Crystal & Symmetry & Case & Theory & Remark & Result \\
\hline
Zr6AlGa2N3 & C2/m & - & PET-MAD-S 1.6 (machine-learned potential) & - & atomic volume 16.2 Å^3/atom \\
Sc2STe2 & R-3m & -0.8% biaxial strain in the (0001) plane & rev-vdW-DF2 & - & atomic volume 25.0 Å^3/atom \\
RbLiPtF6 & P-31c & - & AM05 & doubtful: it includes the strain energy of another functional's geometry & ΔE relative to the P312 configuration -0.016 meV atom⁻¹ \\
FeCo8 & I4/mmm & +2% uniaxial strain parallel to [110] & r2SCAN meta-GGA & - & net spin moment 1.91 Bohr magnetons per atom \\